Calculated properties

V$_2$Ca$_3$O$_8$ [C2/c]; DFT-HSE06; formation energy: -2.92 eV atom⁻¹ [measured: V2Ca3O8 (R3c): formation enthalpy -3777.9 kJ/mol (298 K)]
Th$_4$Sm$_2$LaN$_7$ [P6$_3$/mmc]; DFT-r2SCAN; calculated density: 10.10 g/cm3; E$_{compound}$ − E$_{competing}$ phases: 65 meV atom⁻¹; electronic DOS g(E$_F$): 0.32 per eV per atom
NiCu$_2$SiO$_4$ [P2/m]; r²SCAN+U; total magnetic moment per atom: 0.00 μ_B/atom
HgTe6 [C2]; r²SCAN+rVV10; formation energy: -0.04 eV atom⁻¹
AlB2-type MnB$_2$; phonons alone in PBEsol, with the spins held in order, at 300 K; phonon-limited electrical resistivity at 300 K: 27.09 μΩ cm; phonon-limited electron mean free path at 300 K: 9.4 nm [measured: resistivity 71 μΩ cm (293 K)]
KIr2O4 [P21/m], double counting: fixed, bands: r2scan, kelvin: 600; r²SCAN+DMFT at 600 K with a fixed double counting (remark: with mostly assumed scattering); paramagnetic-state electron thermal conductivity at 600 K from dynamical mean-field theory: 4.5 W m-1 K-1
Bi$_4$As$_2$Se$_3$ [P-3m1]; r²SCAN+rVV10; proportion of the positive part of the thermal expansion coefficient α at 300 K cancelled by phonons with Grüneisen parameter γ < 0, from the r2SCAN functional: 0.00 %; E·⟨α$_L$⟩² (⟨α$_L$⟩ from vdW-corrected r2SCAN at T = 300 K): 19.1 J/(m³ K²)
ZnCoCr4O8 [F-43m], temperature: 300; Boltzmann equation in r²SCAN+U; mean phonon Γ/ω at 300 K (r2SCAN+U BTE): 0.50 %; relative contribution of phonon coherences to the lattice thermal conductivity at 300 K (BTE, r2SCAN+U): 1.00 %
Ga3Al7Se15 [Cc]; r²SCAN with the gap of HSE06, with independent particles; thin-film extinction coefficient (k) at λ = 193 nm: 2.02; real part of the film's complex refractive index at 193 nm: 2.75
Lu3YO6 [Ia-3]; G0W0 with the Bethe-Salpeter equation (from r²SCAN); computed optical energy gap from BSE on top of G0W0: 5.68 eV; lowest G₀W₀-BSE excitation energy at Q = 0: 5.69 eV; computed electron–hole binding energy counted in the optical gap E$_{opt}$: 0.37 eV
L10 NiCo(201) slab; DFT-r2SCAN; γ$_{surf}$: 2.52 J m-2
Pd$_3$As$_2$Se$_4$ [C2/c], temperature: 600, bands: hse06, carriers: electrons, doping: 19; phonons at Γ and the response to a field (r²SCAN+rVV10); zero-frequency dielectric constant ε(0) given to AMSET: 17.6; polar phonon effective energy ħω_eff: 18 meV
W$_4$Sc$_3$CoY$_4$O$_{24}$ [Cc]; r²SCAN+rVV10; bulk elastic modulus: 175 GPa
WSI [F-43m]; DFT-r2SCAN; total magnetic moment per atom: 0.00 μ_B/atom
Mo$_4$Te$_5$Se$_3$ [Pm]; DFT-HSE06; computed band-gap energy: 0.00 eV
gamma-FeO(OH) [Cmc21], (010) surface; r²SCAN+U+rVV10; γ$_{surf}$: 0.49 J m-2 [measured: FeO(OH) (lepidocrocite (γ), Cmcm): mean surface energy 0.62 J/m² (surface enthalpy, unhydrated surface)]
CoTa$_4$Si [P4/mbm]; DFT-r2SCAN; calculated density: 14.29 g/cm3; E$_{compound}$ − E$_{competing}$ phases: 21 meV atom⁻¹; cohesive energy per atom: 7.29 eV atom⁻¹; electronic DOS g(E$_F$): 0.64 per eV per atom
C4H11NBr2 [Pnma]; r²SCAN+rVV10; calculated density: 2.05 g/cm3; E$_{compound}$ − E$_{competing}$ phases: 135 meV atom⁻¹; cohesive energy per atom: 3.77 eV atom⁻¹
PbTl$_2$Te$_3$ [P-3m1]; r²SCAN+rVV10; computed band-gap energy: 0.00 eV
Sn$_2$Mn$_3$Li$_3$ [P-3m1]; DFT-r2SCAN; G: 35 GPa; modulus of elasticity in tension: 85 GPa
Pd2AgSi3Sb2P6 [I-42m]; DFT-PBEsol; mean atomic volume: 18.6 Å3/atom
TaOBr$_3$ [P4$_2$/mnm]; DFT-r2SCAN; mean atomic volume: 27.7 Å3/atom
TlNaCl$_2$ [R-3m], wavelength: 193, thickness: 2000, diameter: 80, bias: 5, gap: HSE06, bands: semilocal; HSE06, with r²SCAN's spin-orbit correction; computed bandgap of the photodiode absorber: 3.65 eV
BiO$_2$ [F-43m]; DFT-r2SCAN; calculated density: 9.28 g/cm3; E$_{compound}$ − E$_{competing}$ phases: 107 meV atom⁻¹; cohesive energy per atom: 3.65 eV atom⁻¹